r2SCAN meta-GGA gives an O atom (bonded to 1 Ga and 2 Zn; 2.65 Å from the defect) at an O vacancy holding one H (charge +1; as H on metal; the missing O was bonded to 2 In and 2 Zn; nearest metals In at 1.9 Å, Zn at 2.0 Å, Zn at 2.2 Å, In at 3.0 Å and Ga at 3.0 Å) in a-In–Ga–Zn–O with cation ratio In:Ga:Zn = 1:1:4 (remark: such values missed their lab check; a learned potential made the glass) a ¹⁷O quadrupolar coupling constant C_Q of 4.34 MHz and a η_Q of 0.05. HSE06 on r2SCAN geometries gives the recoil ejection of H from the surface of initially clean asymmetric-dimer Si(100)-p(2×2) with HCl added to a coverage of 3.4 × 10¹⁴ cm⁻² (H atom 0.52 Å below the topmost atom, with 1 H-Si bond to the surface, recoil along the outward surface normal, 1.18 nm² cell, 0 K) (remark: the same calculation in r2SCAN missed its lab check on differences between elements' cohesive energies) an energy required to fully detach neutral H without re-optimisation of any atomic positions of 3.50 eV. harmonic transition-state theory on RPBE//rev-vdW-DF2 predicts that the reaction Ti(CH3)2Cp2* → Ti(CH3)Cp2* + CH3* on Si-terminated C54-TiSi2(111) precovered with 2.8 (Cp) per nm² (1.82 nm² cell) (remark: no saddle, and the path may rise further; may be too fast, as any rise to the separated fragments isn't counted; the reactant is unbound in this method, so this means little) has a log10 k_f(200 °C) in s⁻¹ of 10.1, a log10 k_f(300 °C) in s⁻¹ of 10.4 and a log10 k_f(400 °C) in s⁻¹ of 10.7. HSE06 hybrid DFT predicts that the F_O–Va_O pair in hexagonal La2O3 (lowest-energy configuration for each charge state) (remark: the spin is unsure; the supercell may bias an open shell's anisotropy; not checked against measurements) has a change in formation energy per unit tensile biaxial strain in the (001) plane for charge state -2 with the Fermi level at the valence band maximum of -186 meV/%, a minimum ∂E_form/∂ε over orientations, uniaxial tension along [100] with lateral relaxation, charge state -2, Fermi level at E_v of -39 meV/% and a max ∂E_form/∂ε for [100] uniaxial stress, tension positive, maximum taken over orientations, charge state q = -2, ε_F = VBM of -17 meV/%. r2SCAN meta-GGA predicts that Ni hopping between interstitial positions in CNTi2 (I41/amd, No. 141) (alloy with ordered site occupancies) (remark: not checked against measurements) has an E_m along [100] of 1.35 eV, a migration barrier in all three dimensions of 1.53 eV and a formation energy of the highest transition state for Ni migration, referenced to bulk Ni of 6.59 eV. HSE06//r2SCAN+rVV10 predicts that a single Rh adatom on monolayer 1T-PtS2 (remark: the same calculation in r2SCAN+rVV10 missed its lab check on barriers) has a lowest hopping diffusion barrier of 0.180 eV. DFT (PBEsol) predicts that randomly placed Mo atoms on W sites in W (Im-3m, No. 229) (12.0 defects per 100 lattice sites) has a typical spacing from one molybdenum atom to the closest other molybdenum atom of 2.93 Å, a typical d_NN(Mo→W) of 2.71 Å and a typical spacing from one tungsten atom to the closest other tungsten atom of 2.72 Å. rev-vdW-DF2 gives a single N atom adsorbed on clean RuAl(110) (remark: not checked against measurements) an adatom binding energy relative to the free atom (negative = bound) of -6.035 eV. harmonic transition-state theory on r2SCAN+rVV10//rev-vdW-DF2 predicts that the dissociation of adsorbed Mo(CH2CHCHCH2)2 into adsorbed Mo(CH2CHCHCH2)(CH2CHCHCH) and H on Mo(110) (remark: the same calculation in rev-vdW-DF2 missed its lab check on barriers) has a log10 k_f(200 °C) in s⁻¹ of 7.9, a log10 k_f(300 °C) in s⁻¹ of 8.9, a log10 k_f(400 °C) in s⁻¹ of 9.6 and a log10 of the backward rate constant in site⁻¹ s⁻¹ at 300 °C and unit coverages of 3.9. HSE06-D3(BJ) predicts that the band of the Si-O stretch of OH bonded to Hf and Si (one mode per cell) at the reacting site before the step O-HfBr3* + NH3 → O-HfBr2(NH2)* + HBr (earlier: HfBr4 binds at O-H and loses Br as HBr) on α-cristobalite SiO2(101) with a single-silanol density of 4.9 nm⁻² (cell covering 1.6 square nanometres) (remark: such values missed their lab check in r2SCAN+rVV10; less sure, as it couples to atoms that were held) has a vibrational frequency in the harmonic approximation of 833 cm-1. ωB97M-V/SMD//B3LYP-D4 predicts that OH⁻-induced rupture of the Si–Si bond in the model SiGe cluster Si(OH)3-Si(SiH3)2GeH3 in water (associative attack at 1 molar etchant, with 3 more water molecules included explicitly) (remark: this method missed its lab check) has a gas-phase electronic component of the free-energy barrier at 25 °C of 57.5 kJ/mol, a continuum solvation contribution to the Gibbs energy of activation at 25 °C of -1.3 kJ/mol, a zero-point energy contribution to the Gibbs free energy of activation at 25 °C of -3.0 kJ/mol, a thermal correction to ΔH‡ at 25 °C (ZPE not included) of -1.6 kJ/mol and an entropic contribution (−TΔS‡) to the Gibbs free energy of activation at 25 °C of 3.0 kJ/mol. LAK on r2SCAN geometries predicts that a Zn atom (neighbours O at 1.98, 2.01, 2.08 and 2.12 Å; H at 1.68 Å; nearest metal Zn at 2.74 Å; 1.68 Å from the defect) at an O vacancy holding one H (charge -1; as H on metal; the missing O was bonded to 1 In, 1 Ga and 1 Zn; nearest metals Ga at 1.5 Å, In at 1.9 Å, Zn at 2.4 Å, Ga at 3.4 Å and Ga at 3.6 Å) in a-In–Ga–Zn–O with cation ratio In:Ga:Zn = 2:1:1 (remark: such values missed their lab check; a learned potential made the glass; it may ionize in a larger cell; metals trap two of the electrons, and in HSE06 such forms are almost never as stable as charge +1) has a nuclear quadrupole coupling constant C_Q of ⁶⁷Zn of 11.9 MHz and a η_Q of 0.64. PBEsol (partly with r2SCAN force constants) + T-matrix predicts that Hf_Ga in β-Ga2O3 (octahedrally coordinated Ga site, q = +1) (remark: not checked against measurements; the defect's scattering is probably a little low; a charged defect's resonance can depend on the cell's size) has a f_res,min from the phonon scattering phase shifts, sharp or broad resonance of 2.3 THz. r2SCAN meta-GGA gives Se diffusion along the Σ5 (210)[001] symmetric tilt grain boundary in fcc Ag (remark: this method missed its lab check) a Q ∥ [001] (incl. any defect formation) of 0.77 eV. HSE06 (partly with r2SCAN force constants) + T-matrix and Boltzmann transport gives Na_In in GaInO4Zn (R3m, No. 160) (modeled as ordered, uncharged defects at 1E20/cm³) (remark: the same calculation in r2SCAN missed its lab check; the real, disordered material conducts heat much less well) an average phonon-defect scattering rate at 0.5 THz of 0.12 ns⁻¹, an average phonon-defect scattering rate at 1 THz of 2.2 ns⁻¹, an average phonon-defect scattering rate at 1.5 THz of 14 ns⁻¹, an average phonon-defect scattering rate at 2 THz of 35 ns⁻¹, an average phonon-defect scattering rate at 3 THz of 80 ns⁻¹ and an average phonon-defect scattering rate at 4 THz of 110 ns⁻¹. r2SCAN meta-GGA gives the (100) surface of NiSi2 (Fm-3m) (fluorite-type structure, 16.2 Å slab, relaxed in the 1×1 cell, cut between atomic planes 1.35 Å apart, with Si outermost on one side and Ni on the other) an electron work function (on the side cut with Si outermost) of 4.9 eV and an electron work function (on the side cut with Ni outermost) of 4.2 eV. r2SCAN meta-GGA predicts that the recoil ejection of F from the surface of aminated monoclinic HfO2(001), with 3.8 bridging NH2 and 3.8 bridging OH per nm², then modified (added HF: 0.9 per nm²) (F sitting 1.60 Å below the top atom, 2-fold coordinated to substrate Hf, kicked straight out along the normal, lateral cell area 1.06 nm², 0 K) (remark: not checked against measurements) has an energy required to fully detach neutral F without re-optimisation of any atomic positions of 7.45 eV. ωB97M-V/SMD//B3LYP-D4 with no outer waters predicts that aqueous [Mg(C2O4)(OH)(H2O)3]⁻ (octahedral, singlet, ligand bound by 2 carboxyl O; ligand, in any protonation state: oxalate) has an E_HOMO of -9.507 eV, an orbital energy of the possibly diffuse LUMO of 0.621 eV, a continuum solvation energy of -445.7 kJ/mol and an electric dipole moment μ (centre-of-mass origin) of 21.32 D. LC-ωPBE-D3(BJ)/SMD//B3LYP-D4 predicts that F⁻-mediated scission, with NH4⁺ present, of the Ge-Ge σ bond in GeH2(OH)-GeH3 in water (cluster model of germanium) (microsolvated by 3 additional H2O, c(preassociated etchant) = 1 mol/L, associative path) (remark: this method missed its lab check) has a complexation free energy at 25 °C (reactant complex minus separated reactants) of 24.4 kJ/mol, a relative free energy ΔG of the adduct IM1 at 25 °C (separated reactants taken as zero) of 35.3 kJ/mol, a ΔG(TS2, Ge–Ge cleavage) vs. separated reactants at 25 °C of 136.7 kJ/mol, a ΔG(IM2) relative to isolated reactants (bond cleaved, new group on central atom, T = 25 °C) of 131.2 kJ/mol, a G(TS3, H transfer) − G(isolated reactants) at 25 °C of 135.1 kJ/mol and a ΔG(separated reactants → product complex) at 25 °C of 37.5 kJ/mol. r2SCAN+rVV10 on rev-vdW-DF2 geometries predicts that an ordered monolayer of the phosphonic acid C10H6F17O3P (R-PO(OH)2 → RPO3H* + ½ H2, R = 1H,1H,2H,2H-perfluorodecyl) on bare (110)-oriented copper surface (molecular coverage 2.79 nm⁻², 1 per periodic cell) (remark: this kind of calculation missed its lab check; such changes were mostly too negative; a thicker slab binds a little more weakly) has a WF shift vs. uncoated substrate of 0.12 eV. DFT (PBEsol) predicts that randomly placed Sc vacancies in AlSc2 (P63/mmc, No. 194) (5.9 defects per 100 lattice sites, i.e. 9% of the Sc sublattice) (remark: many defects may have changed form on relaxing) has a density of states at the Fermi level of 1.0 states/(eV atom). r2SCAN meta-GGA predicts that dissolved Cr in RhSi (Pnma, No. 62) (chemical potentials bounded by the elemental phases or spontaneous vacancy formation, competing compounds not considered) (remark: not checked against measurements) has an activation energy for interstitial diffusion at equilibrium under Rh-rich conditions, referenced to the most stable site of 2.94 eV and an activation energy for interstitial diffusion at equilibrium under Si-rich conditions, referenced to the most stable site of 4.16 eV. r2SCAN on r2SCAN+rVV10 geometries gives a surface Co atom (bonded to 9 Co, and to C and W of the adsorbate; 0.1 Å above the adsorbate-free surface's top heavy atom; one of 2 alike) beside intact adsorbed W(CO)6 on bare (0001)-oriented cobalt surface (adsorbate coverage of 1.19 per nm²) (remark: at best metastable, as a reacted form is lower) a ground-state partial charge on Co from Bader analysis of -0.01 e, a Bader charge on core-ionised Co, counting the hole's positive charge of -0.08 e, a ground-state local spin moment of Co of 1.31 μ_B and a local spin moment of Co in the presence of the core hole of 0.25 μ_B. DD-PBE0 on HSE06 geometries gives the Hf_Al–Si_Al pair in AlN (charge -1, spin 1/2, about Cs symmetry, nucleus: Al with 4 N at 1.86 to 1.89 Å, 3.36 Å from the atom with the most spin, mean of 2 alike) (remark: the isotropic part lacks core polarization) an isotropic ²⁷Al HFCC of 25.3 MHz and a b(²⁷Al) = (A_∥ − A_iso)/2 of 1.42 MHz.